Calculated properties

1T-tantalum disulphide / r²SCAN+rVV10 / ρ 6.97 g/cm^3 / formation energy ΔEcp relative to the most competing phases 23 meV/atom / energy of cohesion 6.02 eV per atom / DOS at the Fermi level 0.49 per eV per atom [lab value: density = 7.16 g/cm³ (1s, x-ray); TaS2 (phase not stated): cohesive energy = 5.87 eV per atom]
SrBa3O4 [R-3m, No. 166] / r²SCAN / atomic volume 20.2 Å^3/atom